DFT results

crystal, symmetry, case, functional, remark, surface energy per unit area [J m-2]
BeF4Sr, "P21/c, monoclinic", (011)-oriented surface, DFT (r2SCAN), -, 0.4
Ag2GeMgSe4, "I-4, tetragonal", (103)-oriented surface, DFT (r2SCAN), -, 0.5
FeO4Sb, "P-421m, tetragonal", (210)-oriented surface, DFT (r2SCAN), may be polar, 1.4
BO4Rb3, "P21/c, monoclinic", (100)-oriented surface, DFT (r2SCAN), -, 0.3